Ba2Sn3O8 (C2/m) by r²SCAN => lowest optical phonon at the zone centre (negative if imaginary) 93.78 cm⁻¹
Al2Se2S (Cm), same cell size and shape as Ga2Se2S by r2SCAN+D3(BJ) => lowest optical phonon at the zone centre (negative if imaginary) 55.25 cm⁻¹
KAlTe2 (I-42d) by GGA-PBEsol => lowest optical phonon at the zone centre (negative if imaginary) 32.99 cm⁻¹, mean electronic relative permittivity 5.865, long-wavelength refractive index (mean over directions) 2.422, birefringence (extraordinary less ordinary index) -0.096
Ba2ZnPb (Fm-3m) by SevenNet-0 (machine-learned potential) => lowest optical phonon at the zone centre (negative if imaginary) 32.55 cm⁻¹
K2HfTaO6 (Fm-3m) by SevenNet-l3i5 (machine-learned potential) => lowest optical phonon at the zone centre (negative if imaginary) 133.0 cm⁻¹
ZnCdP4 (Pc), +3% [010]/[001] shear strain by GGA-PBEsol => lowest optical phonon at the zone centre (negative if imaginary) 65.70 cm⁻¹, mean electronic relative permittivity 10.30, long-wavelength refractive index (mean over directions) 3.209
tetradymite-type Te2Bi2Se (R-3m) by rev-vdW-DF2 => lowest optical phonon at the zone centre (negative if imaginary) 37.96 cm⁻¹
RbHgAlF6 (P312) by GGA-PBEsol => lowest optical phonon at the zone centre (negative if imaginary) 45.98 cm⁻¹, mean electronic relative permittivity 2.163, long-wavelength refractive index (mean over directions) 1.471, birefringence (extraordinary less ordinary index) -0.102
Cd5ZnS4Se2 (Pmm2) by SevenNet-0 (machine-learned potential) => lowest optical phonon at the zone centre (negative if imaginary) 28.98 cm⁻¹
VClBr3 (Pmn21) by r2SCAN+D3(BJ) => lowest optical phonon at the zone centre (negative if imaginary) -295.9 cm⁻¹
Ti (P6/mmm) by spline MEAM (force field) => lowest optical phonon at the zone centre (negative if imaginary) 132.7 cm⁻¹
SrGaP (P4/nmm) by HSE => lowest optical phonon at the zone centre (negative if imaginary) -57.50 cm⁻¹
InGaSe2 (P3m1), at p = 1.5 GPa by r2SCAN+D3(BJ) => lowest optical phonon at the zone centre (negative if imaginary) 23.84 cm⁻¹
GaAl3P2Bi2 (R3m), -0.75% biaxial strain in the (0001) plane by MACE-MPA-0 (machine-learned potential) => lowest optical phonon at the zone centre (negative if imaginary) 33.49 cm⁻¹
SrO3 (Aea2), +1.5% [100]/[010] shear strain by r²SCAN => lowest optical phonon at the zone centre (negative if imaginary) 63.06 cm⁻¹, mean electronic relative permittivity 2.857, long-wavelength refractive index (mean over directions) 1.690
SrPdAg4 (P-6m2), on the lattice of SrPdCu4 by PET-OMat-S (machine-learned potential) => lowest optical phonon at the zone centre (negative if imaginary) -43.05 cm⁻¹
Mg4ZnS5 (R3m) by SevenNet-l3i5 (machine-learned potential) => lowest optical phonon at the zone centre (negative if imaginary) 46.70 cm⁻¹
TaAg2Ga3 (P4mm) by r²SCAN => lowest optical phonon at the zone centre (negative if imaginary) -26.44 cm⁻¹
Pt7Ga (Fm-3m) by GGA-PBEsol => lowest optical phonon at the zone centre (negative if imaginary) 46.37 cm⁻¹, electron-phonon coupling constant λ 0.485, electrons' mean free path at 300 K 3.748 nm
Rb2Cd2F4BrCl (I4mm) by GGA-PBEsol => lowest optical phonon at the zone centre (negative if imaginary) 55.92 cm⁻¹, mean electronic relative permittivity 2.617, long-wavelength refractive index (mean over directions) 1.618, birefringence (extraordinary less ordinary index) 0.060
Ga2Al3P2As3 (R3m) by r²SCAN => lowest optical phonon at the zone centre (negative if imaginary) 53.93 cm⁻¹, mean lattice thermal conductivity at 300 K 38.41 W/(m K), lattice thermal conductivity across the c axis at 300 K 45.97 W/(m K), mean lattice thermal conductivity at 300 K with a single isotope of each element 39.03 W/(m K)
ScGa2Al2N5 (R3m), -0.5% biaxial strain in the (0001) plane by r²SCAN => lowest optical phonon at the zone centre (negative if imaginary) 62.70 cm⁻¹
WCo (Pmma), (001) biaxial strain, ε = +1.5% by PET-MAD-S 1.6 (machine-learned potential) => lowest optical phonon at the zone centre (negative if imaginary) 47.06 cm⁻¹
In6AsPS4 (C2/m) by GGA-PBEsol => lowest optical phonon at the zone centre (negative if imaginary) 57.38 cm⁻¹
Al4PAs3 (Pmm2), uniaxial strain ε = -3% along [001] by r²SCAN => lowest optical phonon at the zone centre (negative if imaginary) 96.11 cm⁻¹, mean lattice thermal conductivity at 300 K 58.02 W/(m K), mean lattice thermal conductivity at 300 K with a single isotope of each element 58.02 W/(m K)
Mg2Sc2MoWO8 (C2/m), at 5 GPa by GGA-PBEsol (remark: not the ground state) => lowest optical phonon at the zone centre (negative if imaginary) -369.5 cm⁻¹
Ta2Si3C4Ge (I-4m2), (110) biaxial strain, ε = -4.5% by GGA-PBEsol => lowest optical phonon at the zone centre (negative if imaginary) 32.94 cm⁻¹
Mg5SeTe4 (I-4m2), -3% (001) biaxial strain, out-of-plane dimension fixed by GGA-PBEsol => lowest optical phonon at the zone centre (negative if imaginary) 31.17 cm⁻¹, mean electronic relative permittivity 5.516, long-wavelength refractive index (mean over directions) 2.349, birefringence (extraordinary less ordinary index) 0.008
Zr2W (C2/m) by r²SCAN => lowest optical phonon at the zone centre (negative if imaginary) 76.78 cm⁻¹
WAl5 (R32), uniaxial strain ε = +2.4% along [1-100] by HISS => lowest optical phonon at the zone centre (negative if imaginary) 157.1 cm⁻¹
YSi2 (P6/mmm), uniaxial strain ε = +1.6% along [0001] by optB88-vdW => lowest optical phonon at the zone centre (negative if imaginary) 90.71 cm⁻¹
HfCrAg (P4/nmm) by GGA-PBEsol => lowest optical phonon at the zone centre (negative if imaginary) 50.02 cm⁻¹